Calculated properties

We ran ωB97X-D3(BJ) on the TS for gas-phase protolytic ligand exchange between Co(CH₂CHCH₂)(CO)₃ and (CH₃)₃CNH₂ forming Co((CH₃)₃CNH)(CO)₃ with release of CH₃CHCH₂ (triplet path) and found that its Co-C distance (breaking bond) is 2.77 Å, its Co-C Mayer bond order (breaking bond) is 0.36, its H-N distance (breaking bond) is 1.31 Å, its H-N Mayer bond order (breaking bond) is 0.41, its Co-N distance (forming bond) is 2.01 Å and its Co-N Mayer bond order (forming bond) is 0.56.
When the gas-phase ligand-exchange reaction Co(CH₂CHCH₂)(CO)₃ + SiH₂I₂ → CoI(CO)₃ + SiH₂ICH₂CHCH₂ is calculated with ωB97X-D3(BJ), the Co-C distance (reacting bond in the first reactant) is 1.99 Å, the Co-C Mayer bond order (reacting bond in the first reactant) is 1.93, the Hirshfeld charge on the Co in the first reactant is -0.02 e, the Si-I distance (reacting bond in the second reactant) is 2.41 Å, the Si-I Mayer bond order (reacting bond in the second reactant) is 1.18 and the Hirshfeld charge on the Si in the second reactant is 0.24 e.
When the gas-phase ligand-exchange reaction Co(CH₂CHCH₂)(CO)₃ + Al(C₂H₅)₃ → Co(C₂H₅)(CO)₃ + Al(CH₂CHCH₂)(C₂H₅)₂ is calculated with ωB97X-D3(BJ), the Co-C distance (new bond in the first product) is 1.95 Å, the Co-C Mayer bond order (new bond in the first product) is 0.90, the Hirshfeld charge on the Co in the first product is -0.03 e, the Al-C distance (new bond in the second product) is 2.00 Å, the Al-C Mayer bond order (new bond in the second product) is 1.52 and the Hirshfeld charge on the Al in the second product is 0.48 e.
When the gas-phase ligand exchange Co(tmeda)Cl2 + Zn(C2H5)2 → Co(tmeda)(C2H5)Cl + Zn(C2H5)Cl (tmeda: tetramethylethylenediamine) is calculated with ωB97X-D3(BJ), the Co-C distance (new bond in the first product) is 2.00 Å, the Co-C Mayer bond order (new bond in the first product) is 0.94, the Hirshfeld charge on the Co in the first product is 0.23 e, the Zn-Cl distance (new bond in the second product) is 2.11 Å, the Zn-Cl Mayer bond order (new bond in the second product) is 1.02 and the Hirshfeld charge on the Zn in the second product is 0.50 e.
When the gas-phase reaction CoCp2 + C6H5OH → Co(OC6H5)Cp + CpH (second reactant: a molecular model of a phenolic hydroxyl; surface modeled: an oxidised carbon mask, or a resist) is calculated with ωB97X-D3(BJ), the Co-C distance (reacting bond in the first reactant) is 2.08 Å, the Co-C Mayer bond order (reacting bond in the first reactant) is 2.18, the Hirshfeld charge on the Co in the first reactant is 0.12 e, the H-O distance (reacting bond in the second reactant) is 0.96 Å and the H-O Mayer bond order (reacting bond in the second reactant) is 0.96.